## YGe2 (P6/mmm)
HSE06 hybrid DFT results
density of states within about 0.4 eV of the Fermi level: 0.405 states/eV per atom

## Ti2MoCu (P4/mmm)
DFT-LDA results
density of states within about 0.4 eV of the Fermi level: 0.988 states/eV per atom